triclinic AuCaF<sub>5</sub> (space group No. 2)
functional: B3LYP
remark: doubtful: it relaxed to a cell whose proportions differ from the given one's by over 8%
calculated band gap: 4.75 eV

trigonal CdZn<sub>5</sub>Te<sub>6</sub> (space group No. 157)
functional: r²SCAN
static dielectric constant: 10.3

trigonal Cd<sub>2</sub>MgS<sub>3</sub> (space group No. 164), -1% biaxial strain in the (0001) plane
functional: HSE06
calculated band gap: 1.87 eV

rhombohedral ordered Sr<sub>0.5</sub>Ca<sub>0.5</sub>BiO<sub>3</sub> (space group No. 146)
functional: N12
hole mass (harmonic mean over directions): 2.671 m_e
shear modulus (Hill average): 43.51 GPa
Young's modulus (Hill average): 112.1 GPa
elastic constant C11: 168.3 GPa
elastic constant C12: 84.73 GPa
elastic constant C13: 54.25 GPa

Cd4Zn3S5Te2 (space group R3m), -1% biaxial strain in the (0001) plane
functional: r²SCAN
volume: 25.0 Å³ per atom

tetragonal Al<sub>4</sub>Ni<sub>3</sub>Fe (space group No. 123), -2.4% biaxial strain in the (100) plane
functional: rev-vdW-DF2
density of states within about 0.2 eV of the Fermi level: 0.638 states/eV per atom
energy relative to the unstrained cell: 9.397 meV/atom
mean in-plane stress, positive in tension: -4.963 GPa

orthorhombic ordered In<sub>0.75</sub>Al<sub>0.25</sub>As<sub>0.5</sub>Sb<sub>0.5</sub> (space group No. 35)
functional: GGA-PBEsol
volume: 29.9 Å³ per atom

tetragonal PdRh<sub>2</sub>Ti<sub>3</sub> (space group No. 123)
functional: GGA-PBEsol
formation energy: -0.68 eV per atom

tetragonal ordered Mg<sub>0.5</sub>Cd<sub>0.5</sub>Se (space group No. 123)
functional: LDA (VWN)
calculated band gap: 0.00 eV

cubic CuNi<sub>4</sub>Sc (space group No. 216)
functional: SevenNet-0 (machine-learned potential)
remark: without LO-TO splitting
highest zone-center phonon frequency: 352 cm⁻¹

orthorhombic AgBaGe<sub>3</sub> (space group No. 42)
functional: vdW-DF-cx
density of states within about 0.4 eV of the Fermi level: 0.297 states/eV per atom

tetragonal ordered In<sub>0.5</sub>Ga<sub>0.25</sub>Al<sub>0.25</sub>P (space group No. 115)
functional: r²SCAN
calculated smallest direct gap: 1.744 eV